Simulation summary

According to DFT-HSE06, rhombohedral iron nitride Fe3N2 (space group R-3c) (remark: without LO-TO splitting) has a top zone-centre optical mode of 630 1/cm.